First-principles data

compound, space group, case, functional, result
BaPd4Bi12, Im-3, (100) surface, the study of adsorption in BEEF-vdW (on RPBE's structures), BEEF-vdW ensemble uncertainty in the H adsorption energy 0.10 eV; σ(E_ads) of CO from the BEEF-vdW ensemble 0.12 eV; Bayesian error estimate (BEEF-vdW) for the difference in hydrogen and CO adsorption energies 0.08 eV
orthorhombic SnMgSr(101) surface, No. 62, -, the study of adsorption in BEEF-vdW (on RPBE's structures), BEEF-vdW ensemble uncertainty in the H adsorption energy 0.18 eV; σ(E_ads) of CO from the BEEF-vdW ensemble 0.25 eV; Bayesian error estimate (BEEF-vdW) for the difference in hydrogen and CO adsorption energies 0.12 eV
orthorhombic HgCu2S3(011) surface, No. 44, -, the study of adsorption in BEEF-vdW (on RPBE's structures), BEEF-vdW ensemble uncertainty in the H adsorption energy 0.23 eV
monoclinic HfSc4N5(31-2) surface, No. 12, slab: large, the study of adsorption in BEEF-vdW (on RPBE's structures), BEEF-vdW ensemble uncertainty in the H adsorption energy 0.26 eV
Pt8Cd, I4/mmm, (301) surface, the study of adsorption in BEEF-vdW (on RPBE's structures), BEEF-vdW ensemble uncertainty in the H adsorption energy 0.09 eV; BEEF-vdW ensemble uncertainty in the S adsorption energy 0.28 eV; BEEF-vdW error estimate for the adsorption energy of hydrogen relative to that of sulfur 0.22 eV
tetragonal W7Ti(100) surface, No. 123, -, the study of adsorption in BEEF-vdW (on RPBE's structures), BEEF-vdW ensemble uncertainty in the H adsorption energy 0.05 eV
Pt3Te8, R-3, (10-10) surface, the study of adsorption in BEEF-vdW (on RPBE's structures), BEEF-vdW ensemble uncertainty in the H adsorption energy 0.10 eV; BEEF-vdW ensemble uncertainty in the S adsorption energy 0.15 eV; BEEF-vdW error estimate for the adsorption energy of hydrogen relative to that of sulfur 0.17 eV
trigonal Ga3Ni2(01-11) surface, No. 164, slab: large, the study of adsorption in BEEF-vdW (on RPBE's structures), BEEF-vdW ensemble uncertainty in the H adsorption energy 0.11 eV; σ(E_ads) of CO from the BEEF-vdW ensemble 0.10 eV; Bayesian error estimate (BEEF-vdW) for the difference in hydrogen and CO adsorption energies 0.09 eV
cubic RhNb3(100) surface, No. 223, -, the study of adsorption in BEEF-vdW (on RPBE's structures), BEEF-vdW ensemble uncertainty in the H adsorption energy 0.05 eV
hexagonal Nb3S4(10-10) surface, No. 176, -, the study of adsorption in BEEF-vdW (on RPBE's structures), BEEF-vdW ensemble uncertainty in the H adsorption energy 0.09 eV; σ(E_ads) of CO from the BEEF-vdW ensemble 0.16 eV; Bayesian error estimate (BEEF-vdW) for the difference in hydrogen and CO adsorption energies 0.13 eV
tetragonal Zn4CuPt3(114) surface, No. 139, slab: large, the study of adsorption in BEEF-vdW (on RPBE's structures), BEEF-vdW ensemble uncertainty in the H adsorption energy 0.11 eV; BEEF-vdW ensemble uncertainty in the S adsorption energy 0.20 eV; BEEF-vdW error estimate for the adsorption energy of hydrogen relative to that of sulfur 0.20 eV
Ti3Ge2, P4/mbm, (211) surface, the study of adsorption in BEEF-vdW (on RPBE's structures), BEEF-vdW ensemble uncertainty in the H adsorption energy 0.07 eV